DFT results

PBEsol ΔSCF on HSE06 geometries run on amorphous HfO2/amorphous InGaZn4O7 heterostructure, Zn atom (bonded to 3 O at 1.97 to 2.06 Å and 1 Zn at 2.79 Å; 1.8 Å from the defect's centre; 5.6 Å into the amorphous InGaZn4O7 from the interface) at an O vacancy (charge 0; 5.5 Å into the amorphous InGaZn4O7 from the interface) in a stack (remark: atoms' shifts narrowly missed their lab check; one small model of the interface) finished: Zn 2p core-level shift relative to the same atom in the defect-free structure = 0.09 eV, initial-state component of the Zn 2p CLS vs. the same atom in the defect-free cell = 0.69 eV, Zn 2p ΔBE, final-state part (with defect minus without, same atom) = -0.60 eV
LAK ΔSCF on r²SCAN geometries run on amorphous In-Zn-O with In:Zn = 1:2, Zn atom (neighbours O at 1.96, 1.98, 2.12 and 2.23 Å; H at 1.81 Å; nearest metal Zn at 2.68 Å; 1.81 Å from the defect) at an O vacancy with one H 4.2 Å away (charge -1; as H on metal; the missing O was bonded to 2 In and 2 Zn; the metals nearest to the vacant site are In at 1.6 Å, Zn at 2.0 Å, Zn at 2.5 Å, In at 3.1 Å and Zn at 3.3 Å) (remark: not checked against measurements; a learned potential made the glass; it may ionize in a larger cell; metals trap two of the electrons, and in HSE06 such forms are almost never as stable as charge +1; without the cell's charged background, about 0.2 eV higher per unit of positive charge) finished: Zn 2p core-level shift (CLS) from the mean Zn binding energy in the pristine film = -0.09 eV
HSE06 ΔSCF on r²SCAN geometries run on a-InGaZnO (In:Ga:Zn = 3:2:1), Zn atom (neighbours O at 1.88, 1.92, 2.12 and 2.16 Å; nearest metal Ga at 3.04 Å; 2.79 Å from the defect) at interstitial H (charge +1; as a hydroxyl; nearest metals In at 2.5 Å, Zn at 2.5 Å, Zn at 2.8 Å, In at 2.9 Å and In at 3.0 Å) (remark: not checked against measurements; a learned potential made the glass; without the cell's charged background, about 0.2 eV higher per unit of positive charge) finished: Zn 2p core-level shift (CLS) from the mean Zn binding energy in the pristine film = 0.36 eV
LAK ΔSCF on r²SCAN geometries run on a-InGaZnO (In:Ga:Zn = 1:1:2), Zn atom (with a share of the trapped electrons; neighbours O at 1.91, 1.95 and 2.02 Å; nearest metal In at 2.60 Å; 2.06 Å from the defect) at an O vacancy with one H 3.1 Å away (charge -1; as H on metal; the missing O was bonded to 2 Ga and 1 Zn; the metals nearest to the vacant site are In at 1.8 Å, Zn at 2.1 Å, Ga at 2.7 Å, In at 3.0 Å and Ga at 3.1 Å) (remark: not checked against measurements; a learned potential made the glass; it may ionize in a larger cell; metals trap two of the electrons, and in HSE06 such forms are almost never as stable as charge +1; without the cell's charged background, about 0.2 eV higher per unit of positive charge) finished: Zn 2p core-level shift (CLS) from the mean Zn binding energy in the pristine film = -0.44 eV